Simulation summary

A C atom (bonded to 3 H and Al; one of 2 alike) of intact adsorbed AlMe2F on low-cristobalite SiO₂ (101) facet terminated by single silanols at 4.9/nm² (coverage 0.61 × 10¹⁴ cm⁻²) was studied in PBEsol ΔSCF on r²SCAN+rVV10 geometries (remark: not checked against measurements), where its core-level C 1s binding-energy shift (relative to C bonded to 3 H and Al in gaseous AlMe2F) equals -1.18 eV.

A C atom (in C3H9Si; bonded to 3 H and Si) of the adsorbed product of the step SiMe3(NMe2) → SiMe3* + NMe2* on bare Mo(110) (coverage 0.89 per nm²) was studied in PBEsol ΔSCF on r²SCAN+rVV10 geometries (remark: not checked against measurements; the product may have lower forms), where its core-level C 1s binding-energy shift (relative to C bonded to 3 H and Si in gaseous SiMe3(NMe2), after adding the adsorbate-free surface's work function) equals -1.05 eV.

A C atom (bonded to 3 C, and to Cu of the surface) of intact adsorbed benzaldehyde on bare Cu(111) (coverage 1.14 per nm²) was studied in PBEsol ΔSCF on r²SCAN+rVV10 geometries (remark: not checked against measurements), where its core-level C 1s binding-energy shift (relative to C bonded to 3 C in gaseous benzaldehyde, after adding the adsorbate-free surface's work function) equals -1.31 eV.

A C atom (in a molecule with no bond to the surface; bonded to H, N and C; one of 2 alike) of intact adsorbed pyrrole on amorphous Al₂O₃ surface at a coverage of 7.2 OH per nm² (coverage 0.90 × 10¹⁴ cm⁻²) was studied in PBEsol ΔSCF on r²SCAN+rVV10 geometries (remark: not checked against measurements; one small patch, and a learned potential made the glass; the surface is metastable, as it has a lower form; a bond of the surface opens), where its core-level C 1s binding-energy shift (relative to C bonded to H, N and C in gaseous pyrrole) equals -1.08 eV.

Within HSE06 ΔSCF on r²SCAN+rVV10 geometries, a C atom (bonded to H, C and S; one of 2 alike) of intact adsorbed thiophene on hydroxylated (1̄11) surface of monoclinic HfO₂ with 2.3 terminal and 2.3 bridging OH groups per nm² (coverage 0.76 × 10¹⁴ cm⁻²) (remark: not checked against measurements) is found to have a core-level C 1s binding-energy shift (relative to C bonded to H, C and S in gaseous thiophene) of -0.63 eV.

Within PBEsol ΔSCF on HSE06 geometries, a C atom (bonded to 3 Si at 1.86 to 1.88 Å and 1 Al at 2.12 Å; 2.9 Å from the defect's centre; 0.8 Å into the 4H-SiC from the interface at the C face (000-1) of 4H-SiC) at a C dangling bond (backed by three Si) (charge -1; 0.9 Å into the 4H-SiC from the interface at the C face (000-1) of 4H-SiC) in a stack of 4H-SiC(0001) with an overlayer of Al₂O₃ (remark: atoms' shifts narrowly missed their lab check; one small model of the interface) is found to have a core-level C 1s binding-energy shift (relative to the same atom without the defect) of -0.76 eV, an initial-state part of the C 1s shift (relative to the same atom without the defect) of -0.71 eV and a final-state (screening) part of the C 1s shift (relative to the same atom without the defect) of -0.05 eV.

A C atom (bonded to H and 2 O) of intact adsorbed HCOOH on amorphous InGaZnO₄ surface at a coverage of 6.9 OH per nm² (coverage 0.86 × 10¹⁴ cm⁻²) was studied in HSE06 ΔSCF on r²SCAN+rVV10 geometries (remark: not checked against measurements; one small patch, and a learned potential made the glass; the surface is metastable, as it has a lower form; less sure, as electrons probably drifted into a level that the hole pulls down), where its core-level C 1s binding-energy shift (relative to C bonded to H and 2 O in gaseous HCOOH) equals -1.48 eV.

Within r²SCAN ΔSCF on r²SCAN+rVV10 geometries, a C atom (bonded to 3 H and C) of intact adsorbed BuNH2 on Si(100)-(2×1):Cl with Cl–Si–Si–Cl dimers (coverage 0.85 × 10¹⁴ cm⁻²) (remark: not checked against measurements) is found to have a core-level C 1s binding-energy shift (relative to C bonded to 3 H and C in gaseous BuNH2) of -0.11 eV, an initial-state part of the C 1s shift (relative to C bonded to 3 H and C in gaseous BuNH2) of 1.01 eV and a final-state (screening) part of the C 1s shift (relative to C bonded to 3 H and C in gaseous BuNH2) of -1.12 eV.